Calculated properties

We ran PBEsol on randomly distributed substitutional W on Mo sites in cubic Mo (Im-3m) (25.0 per 100 lattice sites) and found that its rms displacement u_rms of atoms from their lattice sites is 0.00 angstrom and its largest principal strain against the perfect crystal at equal volume, in any cell, uncertain by up to 2 points is 0.2 %.
We ran optB88-vdW//rev-vdW-DF2 on the reaction Hf(CH3O)(MeCp)2(NH2)* → Hf(CH3O)(MeCp)2* + NH2* on Hf/N-terminated HfN(100) (remark: the same calculation in rev-vdW-DF2 missed its lab check) and found that its reaction barrier measured from the adsorbed reactant is 0.75 eV.
When an ordered monolayer of the carboxylic acid C19H38O2 (R-COOH → RCOO* + ½ H2, R = octadecyl) on clean (110) facet of NiAl (4.33 molecules per nm², 1 per cell) is calculated with rev-vdW-DF2 (remark: this kind of calculation missed its lab check), the SAM thickness (uncoated surface's top atom to molecules' top atom, H atoms excluded) is 20.1 angstrom.
When CH3C(C)O(ads) → CH3CC(ads) + O(ads) on RhSi(011) (MnP structure, b < a < c), Si termination, Si precoverage 15.2 nm⁻² (1.58 nm² cell) is calculated with RPBE//rev-vdW-DF2 (remark: the barrier may be too high, as the path starts above the reactants' lowest state; the surface itself rearranges), the activation energy of the reverse reaction from the separately adsorbed products is 1.99 eV.
We ran transition-state theory with Eckart tunneling on PBE0-D3(BJ)//ωB97X-D3(BJ) on the gas-phase oxidative-addition pathway from Pt(CH3)2(CO)2 + HI to PtH(CH3)2I(CO)2 (remark: the same calculation in ωB97M-V missed its lab check on rates; may be far slower at low pressure) and found that its log10 of the high-pressure-limit rate constant (cm³ molecule⁻¹ s⁻¹) at 100 °C is -23.3, its log10 of the high-pressure-limit rate constant (cm³ molecule⁻¹ s⁻¹) at 200 °C is -21.3, its log10 of the high-pressure-limit rate constant (cm³ molecule⁻¹ s⁻¹) at 300 °C is -19.9 and its log10 of the high-pressure-limit rate constant (cm³ molecule⁻¹ s⁻¹) at 400 °C is -18.9.
When SiHSi* → SiH* + Si* on Rh(100) is calculated with r²SCAN+rVV10//rev-vdW-DF2 (remark: the same calculation in rev-vdW-DF2 missed its lab check; an adsorbate has partly split), the reaction barrier measured from the adsorbed reactant is 1.15 eV.
When NO(ads) → N(ads) + O(ads) on Si-terminated HfSi(210) in the b < c < a axis setting is calculated with harmonic transition-state theory on rev-vdW-DF2 (remark: this method missed its lab check on barriers), the log10 of the forward rate coefficient in s⁻¹ at 200 °C is 8.2, the log10 of the forward rate coefficient in s⁻¹ at 300 °C is 9.1, the log10 of the forward rate coefficient in s⁻¹ at 400 °C is 9.8 and the log10 kb (s⁻¹ per site, unit coverages) at 300 °C is -18.2.
We ran r²SCAN-D4/SMD//B3LYP-D4 on the aqueous cleavage of the Si-Si bond of Si(OH)3-SiH2F (a cluster model of silicon) by HF2⁻ (3 further explicit waters, etchant at 1 mol/L, associative path) (remark: this method missed its lab check) and found that its ΔG of the product complex vs. separated reactants (25 °C) is -121.9 kJ mol⁻¹.